Calculated properties

We ran HSE06 on interstitial O near the interface of SiO2 on the polar faces of 4H-SiC (model 3) (0.7 Å into the amorphous SiO2 from interface 1, the Si face, (0001), of 4H-SiC against SiO2, bonded to 1 C + 1 Si at charge +2, bonded to 2 Si at charge -2) (remark: one site in one model; a charge may be bound only by the small cell) and found that its total spin magnetic moment (q = -1) is 1 μ_B, its distance from the O atom to its nearest bonded neighbor, C, in the -1 charge state is 1.416 Å, its IAO charge of the O atom, charge state -1 is -0.61 e and its peak single-atom spin from Hirshfeld population analysis, on Si, in the -1 charge state is 0.18 μ_B.
We ran HSE06 on a V_O+NH defect near the interface of monoclinic-phase HfO2(001) on amorphous SiO2 (defect depth 0.7 Å from interface 1, host m-HfO2) (remark: one site in one model; the passivant doesn't stay bonded at the defect) and found that its total spin magnetic moment (q = -2) is 0.00 μ_B.
We ran HSE06 on a regular Si-Si bond with added F near the interface of SiO2 on Si0.75Ge0.25(001) strained to Si (in the Si0.75Ge0.25, 1.6 Å away from interface 1) (remark: one site in one model; its depth differs with its charge) and found that its total spin magnetic moment (q = -1) is 0.00 μ_B, its distance from the F atom to its nearest bonded neighbor, Si, in the -1 charge state is 1.678 Å and its IAO charge of the F atom, charge state -1 is -0.58 e.
We ran HSE06 on a regular Si atom (as a self-trapping site) near the interface of HfO2/SiO2 on Si(001) (model 2) (depth 1.9 Å in a-SiO2 from interface 1, top Si(001) face/SiO2, site bound to 4 O) (remark: one site in one model) and found that its total spin magnetic moment (q = 0) is 0.00 μ_B.
We ran HSE06 on N in place of O with additional H near the interface of amorphous SiO2 atop amorphous InGaZnO4 in model 2 (z = 6.4 Å into amorphous InGaZnO4, with z = 0 at interface 1) (remark: one site in one model; its depth differs with its charge) and found that its total spin magnetic moment (q = +6) is 0.00 μ_B.